bare (111) surface of cubic bixbyite In2O3, surface In atom (bonded to 5 O, and to Cl of the adsorbate; 0.8 Å below the adsorbate-free surface's top heavy atom) beside reacted HfCl4 (split into Cl3Hf (on In and O) and Cl (on In)), coverage 0.56 × 10¹⁴ cm⁻²
functional: PBEsol ΔSCF on r2SCAN+rVV10 geometries
remark: its lab check passed, but had no case like this; its calibration, in a metal, may not carry over; other products may be lower
In 3d5/2 core-level binding energy (CLBE, from the surface's pre-adsorption vacuum level, aligned to one measured peak): 449.25 eV

clean Ta(110) surface, In atom (in CH3In; bonded to C, and to 3 Ta of the surface) of reacted InMe3 (split into CH3In (on Ta) and 2 × CH3 (on Ta)), coverage 0.81 × 10¹⁴ cm⁻²
functional: RPBE ΔSCF on r2SCAN+rVV10 geometries
remark: its lab check passed, but had no case like this; its calibration, in a metal, may not carry over; other products may be lower
In 3d5/2 BE (vs. E_F, one-point calibration to experiment): 443.77 eV

Ge(100)-(2×1), with one OH and one H on each dimer, and every OH on the same side of the row, In atom (in C2H6In; bonded to 2 C, and to 2 O of the surface) of reacted InMe3 (split into C2H6In (on O) and CH3 (on Ge)), coverage 0.78 per nm²
functional: r2SCAN ΔSCF on r2SCAN+rVV10 geometries
remark: its lab check passed, but had no case like this; its calibration, in a metal, may not carry over; other products may be lower
In 3d5/2 core-level binding energy (CLBE, from the surface's pre-adsorption vacuum level, aligned to one measured peak): 449.57 eV

OH/H2O-terminated GaN(0001) (3:1, one adsorbate on each top Ga atom), In atom (in C2H6In; bonded to 2 C, and to 2 O of the surface) of the adsorbed product of the step O-H* + InMe3 → O-InMe2* + CH4, coverage 0.95 × 10¹⁴ cm⁻²
functional: PBEsol ΔSCF on r2SCAN+rVV10 geometries
remark: its lab check passed, but had no case like this; the slab has an unscreened polarization field; the surface is metastable, as it has a lower form; the slab's own field lowers the top's lines by roughly 0.2 eV against the substrate's; its calibration, in a metal, may not carry over; the product may have lower forms
In 3d5/2 core-level binding energy (CLBE, from the surface's pre-adsorption vacuum level, aligned to one measured peak): 449.50 eV

clean Pd(111) surface, In atom (in CH3In; bonded to C, and to 3 Pd of the surface) of reacted InMe3 (split into CH3In (on Pd) and 2 × CH3 (on Pd)), coverage 0.95 × 10¹⁴ cm⁻²
functional: RPBE ΔSCF on r2SCAN+rVV10 geometries
remark: its lab check passed, but had no case like this; its calibration, in a metal, may not carry over; other products may be lower
In 3d5/2 BE (vs. E_F, one-point calibration to experiment): 443.85 eV

a-InGaZnO4 with OH coverage of 6.9 nm⁻², In atom (in C5H8InO3; bonded to 3 O, and to 3 O of the surface) of the adsorbed product of the step O-In(acac)2* + H2O → O-In(OH)(acac)* + Hacac (earlier: In(acac)3 binds at O-H and loses acac as Hacac), coverage 0.86 × 10¹⁴ cm⁻²
functional: PBEsol ΔSCF on r2SCAN+rVV10 geometries
remark: its lab check passed, but had no case like this; one small patch, and a learned potential made the glass; the surface is metastable, as it has a lower form; its calibration, in a metal, may not carry over; the product may have lower forms
In 3d5/2 core-level binding energy (CLBE, from the surface's pre-adsorption vacuum level, aligned to one measured peak): 449.06 eV

bare (110) face of InAs, surface In atom (bonded to 3 As, and to N of the adsorbate; 0.2 Å below the adsorbate-free surface's top heavy atom) beside the adsorbed product of the step SiMe3(NMe2) → SiMe3* + NMe2*, coverage 0.64 × 10¹⁴ cm⁻²
functional: r2SCAN ΔSCF on r2SCAN+rVV10 geometries
remark: its lab check passed, but had no case like this; its calibration, in a metal, may not carry over; the product may have lower forms
In 3d5/2 core-level binding energy (CLBE, from the surface's pre-adsorption vacuum level, aligned to one measured peak): 448.65 eV

bare (100) face of TiN, In atom (bonded to 3 Cl) of intact adsorbed InCl3, coverage 0.86 × 10¹⁴ cm⁻²
functional: r2SCAN ΔSCF on r2SCAN+rVV10 geometries
remark: its lab check passed, but had no case like this; partly dissociated, with a bond stretched by over 18%; its calibration, in a metal, may not carry over; a charge-transfer final state, so the main line may lie higher
In 3d5/2 BE (vs. E_F, one-point calibration to experiment): 445.22 eV

bare (110) face of InP, surface In atom (bonded to 3 P, and to O of the adsorbate; 2.5 Å below the adsorbate-free surface's top heavy atom) beside intact adsorbed O2, coverage 0.68 × 10¹⁴ cm⁻²
functional: PBEsol ΔSCF on r2SCAN+rVV10 geometries
remark: its lab check passed, but had no case like this; its calibration, in a metal, may not carry over; a bond of the surface opens
In 3d5/2 core-level binding energy (CLBE, from the surface's pre-adsorption vacuum level, aligned to one measured peak): 449.25 eV